| crystal | symmetry | case | theory | remark | formation energy [eV] |
|---|---|---|---|---|---|
| CaGa2GeTe | P6_3mc | neutral oxygen interstitial (O_i), 30-atom cell, μ_i = μ_i(pure element) | DFT (PBEsol) | doubtful: it includes the strain energy of another functional's geometry | -3.71 |
| BiSbTe3 | - | neutral missing bismuth atom (VBi) in a sheet, 20-atom cell, μ_i = μ_i(pure element) | PET-OMat-S (machine-learned potential) | doubtful: the cell, or its vacuum, may be too small for this result | 1.69 |
| willemite-II trisilicon tetranitride | - | neutral missing nitrogen atom (VN), 28-atom supercell, Si-rich conditions | DFT-LDA | doubtful: it includes the strain energy of another functional's geometry | 3.49 |
| Mo2Se3Te | P3m1 | neutral Se vacancy (site 3 of 3), under -1.5% of biaxial strain in the (0001) plane, 24-atom cell, from the pure elements | PBE+D2 | doubtful: it includes the strain energy of another functional's geometry | 2.89 |
| Ge3Sn2SiN8 | Pm | neutral Ge vacancy (site 3 of 3), 28-atom cell, from the pure elements | DFT (PBEsol) | - | 9.19 |
| Cs2ReCl6 | Fm-3m | neutral Cs vacancy, 36-atom cell, from the pure elements | DFT (PBE) | - | 4.07 |
| zirconium trialuminide | C2/m | neutral missing aluminum atom (VAl) (site 2 of 3), 32-atom supercell, Al-rich conditions | LAK | doubtful: it includes the strain energy of another functional's geometry | 2.52 |
| TaNbP2 | Imm2 | neutral Nb vacancy, 36-atom cell, from the pure elements | PET-OMat-S (machine-learned potential) | - | 3.78 |
| Sc2GaN3 | P-3m1 | neutral N vacancy (next to 6 Sc), under -0.5% of biaxial strain in the (0001) plane ({111} on the underlying cubic axes), 24-atom cell, from the pure elements | DFT (PBEsol) | - | 4.29 |
| CaCdBi4O12 | Pm | neutral missing oxygen atom (VO) (site 6 of 8), 36-atom cell, μ_i = μ_i(pure element) | MACE-MPA-0 (machine-learned potential) | - | 0.89 |
| ordered In0.25Ga0.75N | P6_3mc | neutral nitrogen self-interstitial (N_i), 48-atom cell, μ_i = μ_i(pure element) | r²SCAN+rVV10 | doubtful: it includes the strain energy of another functional's geometry | 3.57 |
| Li2TaNbS6 | R3 | neutral Li vacancy (site 1 of 2), 30-atom cell, from the pure elements | DFT-LDA | doubtful: it includes the strain energy of another functional's geometry | 3.28 |
| Ge2Si5 | C2/m | neutral missing germanium atom (VGe) (next to 1 Ge and 3 Si), 42-atom supercell, Si-rich conditions | rSCAN | doubtful: it includes the strain energy of another functional's geometry | 3.68 |
| Hf2ZrTiO8 | P-42m | neutral oxygen self-interstitial (O_i), 24-atom cell, μ_i = μ_i(pure element) | SevenNet-l3i5 (machine-learned potential) | - | 2.30 |
| LaY3N4 | Cmmm | neutral Y interstitial, 32-atom cell, from the pure elements | PET-OMat-S+D3(BJ) (machine-learned potential) | - | 5.10 |
| PtSeTe | P3m1 | neutral F interstitial, 27-atom cell, from the pure elements | PBE+D3(BJ) | - | -0.48 |
| Li3Ag | Fm-3m | neutral lithium on the silver site (LiAg), 32-atom supercell, Li-rich conditions | WC | doubtful: it includes the strain energy of another functional's geometry | 0.11 |
| 4H-gallium monoselenide | - | neutral missing selenium atom (VSe) (site 3 of 4), 48-atom supercell, Ga-rich conditions | PBE+D3(BJ) | - | 1.70 |
| GeSn7 | P-43m | neutral Sn vacancy (next to 4 Sn), 32-atom cell, Sn-rich | PET-OMat-S (machine-learned potential) | - | 1.38 |
| B20 CoSi | P213 | neutral Si vacancy, 32-atom cell, Si-rich | DFT (PBEsol) | - | 3.09 |
| B1 sodium iodide | - | neutral iodine self-interstitial (I_i), 32-atom supercell, Na-rich conditions | DFT (PBEsol) | - | 4.55 |
| WMo2TiSe8 | P-6m2 | neutral Mo vacancy, 36-atom cell, from the pure elements | MACE-MPA-0 (machine-learned potential) | doubtful: it includes the strain energy of another functional's geometry | 3.54 |
| Na2Re2AsP | P4mm | neutral missing arsenic atom (VAs), +3% biaxial (001) strain, 24-atom supercell, elemental reference states | optB88-vdW | doubtful: it includes the strain energy of another functional's geometry | 2.93 |
| In5AlSb6 | Pmm2 | neutral oxygen interstitial (O_i), 24-atom cell, μ_i = μ_i(pure element) | r2SCAN meta-GGA | - | -2.24 |
| ordered MoS0.5Te1.5 | P3m1 | neutral missing tellurium atom (VTe) (site 2 of 3), 24-atom cell, μ_i = μ_i(pure element) | PET-OMat-S (machine-learned potential) | doubtful: it includes the strain energy of another functional's geometry | 2.41 |
| indium monoantimonide | - | neutral indium on the antimony site (InSb), 32-atom supercell, Sb-rich conditions | DFT (PBE) | doubtful | 1.34 |
| Ga2CO | P3m1 | neutral missing carbon atom (VC), 36-atom cell, μ_i = μ_i(pure element) | DFT (PBE) | - | -0.63 |
| HfNiSi | I-4m2 | neutral missing silicon atom (VSi), (001) biaxial strain ε = -0.75% (indexed on the ordered crystal's axes), 24 atoms per cell, elemental reference states | DFT (PBE) | - | 4.19 |
| HgZnSeTe | R3m | neutral Hg-on-Se antisite, 28-atom cell, from the pure elements | WC | doubtful: it includes the strain energy of another functional's geometry | 3.47 |
| Ge2Y2Te5 | P-3m1 | neutral yttrium self-interstitial (Y_i), 36-atom cell, μ_i = μ_i(pure element) | DFT-LDA | doubtful: it includes the strain energy of another functional's geometry | -1.96 |
| ScN | I4/mmm | neutral H interstitial, under +1.6% of biaxial strain in the (001) plane, 32-atom cell, N-rich | DFT (PBEsol) | - | 0.65 |
| Ge4SSeTe2 | Pm | neutral Te-on-Se antisite, 32-atom cell, from the pure elements | PET-OMat-S (machine-learned potential) | doubtful: it includes the strain energy of another functional's geometry | 0.29 |